Computed values

| Crystal | Space group | System | Theory | Remark | Energy difference ΔE with respect to the C2 ordered configuration [meV atom⁻¹] |
|---|---|---|---|---|---|
| orthorhombic Zn2Ge2PAs3 | Fmm2, orthorhombic | - | HSE06 | doubtful: it includes the strain energy of another functional's geometry | 31.20 |
| orthorhombic Li2Al2SeS3 | Fmm2, orthorhombic | ordered, space group P1, 67% unlike pairs | SOGGA11-X | doubtful: it includes the strain energy of another functional's geometry | 26.27 |
| orthorhombic Ca2FeRu3Si2P2 | Ima2, orthorhombic | - | mBEEF | doubtful: it includes the strain energy of another functional's geometry | -3.952 |
| triclinic As2SO2 | P1, triclinic | ordered, space group P1, 44% unlike pairs | SevenNet-l3i5+D3(BJ) (machine-learned potential) | - | -13.91 |
| triclinic Cu2ZnSnS2Se2 | P1, triclinic | ordered, space group P1, 50% unlike pairs | HSE06 | doubtful: it includes the strain energy of another functional's geometry | 7.978 |
| SrYLuF8 | C2/m | - | SOGGA11 | doubtful: it includes the strain energy of another functional's geometry | -0.276 |
| orthorhombic Be2Si2P3As | Fmm2, orthorhombic | ordered, space group P1, 67% unlike pairs | HSE06 | - | 7.151 |
| Ag2HgGeSe2Te2 | P1 | P1 order with 67% unlike pairs | r2SCAN | doubtful: it includes the strain energy of another functional's geometry | -2.923 |
| triclinic strontium lead copper oxide (Sr3PbCu2O6) | P1, triclinic | Cm ordered phase | r2SCAN | - | 12.40 |
| monoclinic CuP2MoSe6 | C2/c, monoclinic | - | optPBE-vdW | doubtful: it includes the strain energy of another functional's geometry | 0.034 |
| Be2Ge2PSbAs2 | Pm | P1 order with 50% unlike pairs | PBEsol | doubtful: it relaxed to a cell whose proportions differ from the given one's by over 8% | 50.15 |
| triclinic Ga2Al2PSb3 | P1, triclinic | ordered, space group P1, 50% unlike pairs | PBEsol | - | 0.000 |
| orthorhombic SrAg2GeS2Se2 | P21212, orthorhombic | - | PBE0-1/3 | doubtful: it includes the strain energy of another functional's geometry | 0.575 |
| triclinic B5P2AsSb2 | P1, triclinic | ordered, space group P1, 44% unlike pairs | AM05 | doubtful: it includes the strain energy of another functional's geometry | 7.657 |